compound  symmetry  theory  atomic volume [A^3/atom]
CsYSn2O6  #123  PET-OMat-S (machine-learned potential)  14.1